{"formula": "Ba₃ZrTi₂O₉", "sg": "Cmm2, No. 35", "case": "+1.6% biaxial strain in the (100) plane, other dimensions held", "xc": "DFT-PBEsol", "total energy per atom referenced to zero strain [meV atom⁻¹]": 6.346, "mean in-plane normal stress in the tension-positive convention [GPa]": 4.930}
{"formula": "K₂PbSnO₃", "sg": "C2, No. 5", "case": "+2% biaxial strain in the (001) plane, other dimensions held", "xc": "LAK", "remark": "doubtful: it includes the strain energy of another functional's geometry", "total energy per atom referenced to zero strain [meV atom⁻¹]": -2.072}
{"formula": "In2GaAlAs3P", "sg": "Cm", "case": "-1.2% biaxial strain in the (001) plane", "xc": "PET-OMat-S (machine-learned potential)", "total energy per atom referenced to zero strain [meV atom⁻¹]": 2.393, "mean in-plane normal stress in the tension-positive convention [GPa]": -1.266}
{"formula": "CrPdOSe", "sg": "Cm, No. 8", "case": "+1.12% shear strain between [010] and [100]", "xc": "PET-OMat-S (machine-learned potential)", "remark": "doubtful: it relaxed to a cell whose proportions differ from the given one's by over 8%", "total energy per atom referenced to zero strain [meV atom⁻¹]": 0.320, "shear stress [GPa]": 0.496}
{"formula": "MgScGaO₄", "sg": "R3m, No. 160", "case": "-1.6% biaxial strain in the (0001) plane", "xc": "DFT-PBEsol", "total energy per atom referenced to zero strain [meV atom⁻¹]": 5.627, "mean in-plane normal stress in the tension-positive convention [GPa]": -4.923}
{"formula": "ordered Ga₀.₂₅In₀.₇₅N", "sg": "P3m1, No. 156", "case": "+5.4% shear strain between [11-20] and [0001]", "xc": "PET-MAD-S 1.6 (machine-learned potential)", "total energy per atom referenced to zero strain [meV atom⁻¹]": 7.056, "shear stress [GPa]": 2.864}
{"formula": "Sc₂In₃AlN₆", "sg": "Fmmm, No. 69", "case": "+2.25% shear strain between [010] and [001]", "xc": "SevenNet-l3i5 (machine-learned potential)", "total energy per atom referenced to zero strain [meV atom⁻¹]": 1.872, "shear stress [GPa]": 2.238}
{"formula": "cubic CdTe", "case": "+2% biaxial strain in the (111) plane", "xc": "PBEsol+D3", "total energy per atom referenced to zero strain [meV atom⁻¹]": 5.823, "mean in-plane normal stress in the tension-positive convention [GPa]": 1.465}
{"formula": "trigonal Te", "sg": "P3₁21, No. 152", "case": "-1% uniaxial strain along [11-20]", "xc": "DFT (LDA)", "total energy per atom referenced to zero strain [meV atom⁻¹]": 0.480, "σ_uniaxial (tensile > 0) [GPa]": -0.377}
{"formula": "AgCu2AuSn2", "sg": "I4mm", "case": "+1% biaxial strain in the (100) plane", "xc": "PET-MAD-S 1.6 (machine-learned potential)", "total energy per atom referenced to zero strain [meV atom⁻¹]": 1.426, "mean in-plane normal stress in the tension-positive convention [GPa]": 1.186}
{"formula": "ordered Mn₃In₀.₅Ga₀.₅N", "sg": "P4/mmm, No. 123", "case": "-4.5% biaxial strain in the (001) plane", "xc": "MACE-MPA-0 (machine-learned potential)", "total energy per atom referenced to zero strain [meV atom⁻¹]": 40.36, "mean in-plane normal stress in the tension-positive convention [GPa]": -14.00}
{"formula": "Ge₂Ga₂Te₅", "sg": "P3̄m1, No. 164", "case": "+3% biaxial strain in the (0001) plane, other dimensions held", "xc": "r²SCAN+rVV10", "remark": "doubtful", "total energy per atom referenced to zero strain [meV atom⁻¹]": 16.04}
{"formula": "cubic SrTiO3", "sg": "Pm-3m", "case": "+1.5% biaxial strain in the (111) plane, other dimensions held", "xc": "PET-OMAD-S (machine-learned potential)", "total energy per atom referenced to zero strain [meV atom⁻¹]": 6.770, "mean in-plane normal stress in the tension-positive convention [GPa]": 5.939}
{"formula": "ordered GeS₀.₂₅Se₁.₇₅", "sg": "C2, No. 5", "case": "+1% biaxial strain in the (010) plane", "xc": "PET-OMat-S+D3(BJ) (machine-learned potential)", "remark": "doubtful: it relaxed to a cell whose proportions differ from the given one's by over 8%", "total energy per atom referenced to zero strain [meV atom⁻¹]": 0.890, "mean in-plane normal stress in the tension-positive convention [GPa]": 0.539}
{"formula": "alpha-Ge₃N₄", "case": "-1.6% biaxial strain in the (0001) plane", "xc": "DFT-r2SCAN", "total energy per atom referenced to zero strain [meV atom⁻¹]": 7.549, "mean in-plane normal stress in the tension-positive convention [GPa]": -6.150}
{"formula": "ordered Hf₀.₅Zr₀.₅S₂", "case": "isolated sheet, -3% biaxial strain in its plane", "xc": "DFT-PBE", "total energy per atom referenced to zero strain [meV atom⁻¹]": 22.51, "average in-plane stress σ2D (+ tensile, − compressive) [N/m]": -3.159}